Simulation summary

When ZrCo4Ga3 in #166 is calculated with r2SCAN meta-GGA, the net magnetic moment μ is 0.00 μB/atom. We ran HSE06+D3 on B32AsN31 in Imm2 and found that its net magnetic moment μ is 0.00 μB/atom. We ran r²SCAN+rVV10 on Sc5Sb3 in #62 (remark: the magnetic order is undecided) and found that its net magnetic moment μ is 0.00 μB/atom. We ran r²SCAN+rVV10 on Rb6HgSe4 in #186 and found that its net magnetic moment μ is 0.00 μB/atom. When ScNb3O9 in P21/m is calculated with HSE06 hybrid DFT, the net magnetic moment μ is 0.00 μB/atom. When CsBiMgSe3 in P21/m is calculated with r²SCANh, the net magnetic moment μ is 0.00 μB/atom. We ran r2SCAN meta-GGA on Cu6Ge in #148 and found that its net magnetic moment μ is 0.00 μB/atom. We ran r2SCAN meta-GGA on Sc2N in Fd-3m and found that its net magnetic moment μ is 0.00 μB/atom. When Sr2CaO3 in P-3m1 is calculated with r²SCAN+rVV10, the net magnetic moment μ is 0.00 μB/atom. We ran r2SCAN meta-GGA on Ga2ZrO5 in Cmcm and found that its net magnetic moment μ is 0.00 μB/atom. When HfTaRe in #74 is calculated with r2SCAN meta-GGA, the net magnetic moment μ is 0.00 μB/atom. We ran r2SCAN meta-GGA on FeCo4Al in #156 and found that its net magnetic moment μ is 1.61 μB/atom. When TiV2Mo in Immm is calculated with r²SCAN+rVV10, the net magnetic moment μ is 0.00 μB/atom. We ran r2SCAN meta-GGA on ThPt2Al2 in P4/nmm (remark: the magnetic order is undecided) and found that its net magnetic moment μ is 0.05 μB/atom. We ran r²SCAN+U on Ni2SiO4 in Fd-3m and found that its net magnetic moment μ is 0.00 μB/atom. We ran r2SCAN meta-GGA on Ag24Mg7CrF48 in #2 (remark: the magnetic order is undecided) and found that its net magnetic moment μ is 0.05 μB/atom. We ran r2SCAN meta-GGA on UPd2Si2 in I4/mmm and found that its net magnetic moment μ is 0.00 μB/atom. We ran r2SCAN meta-GGA on gamma-Cu9Al4 and found that its net magnetic moment μ is 0.00 μB/atom. When Tb2Cd7 in #164 is calculated with r2SCAN meta-GGA (remark: 4f moments left out), the net magnetic moment μ is 0.00 μB/atom. When Sc2MgHf in #166 is calculated with r2SCAN meta-GGA (remark: the magnetic order is undecided), the net magnetic moment μ is 0.00 μB/atom. We ran DFT (PBEsol) on Hf2CuN in #63 and found that its net magnetic moment μ is 0.00 μB/atom. When ordered AgTe1.5S0.5 in #9 is calculated with HSE06 hybrid DFT, the net magnetic moment μ is 0.00 μB/atom. We ran HSE06 hybrid DFT on BaWN3 in P21/c and found that its net magnetic moment μ is 0.00 μB/atom. We ran r2SCAN meta-GGA on Hf2GaO in #194 and found that its net magnetic moment μ is 0.00 μB/atom. When Zr3Ni2Ge3 in #63 is calculated with r2SCAN meta-GGA, the net magnetic moment μ is 0.00 μB/atom. When Sc2NiAg in #123 is calculated with r2SCAN meta-GGA, the net magnetic moment μ is 0.00 μB/atom. When Zr5Sb4 in #87 is calculated with r2SCAN meta-GGA, the net magnetic moment μ is 0.00 μB/atom. When Zr4Zn2O in Fd-3m is calculated with r2SCAN meta-GGA, the net magnetic moment μ is 0.00 μB/atom. When MgHg4Te5 in I-4m2 is calculated with HSE06+D3, the net magnetic moment μ is 0.00 μB/atom. We ran r²SCAN+rVV10 on Sr2RhZn in #160 and found that its net magnetic moment μ is 0.00 μB/atom. When MgPdZn2 in #139 is calculated with r2SCAN meta-GGA, the net magnetic moment μ is 0.00 μB/atom. When Ba2CoZr3F20 in P1 is calculated with PBE0 (remark: the magnetic order is undecided), the net magnetic moment μ is 0.19 μB/atom.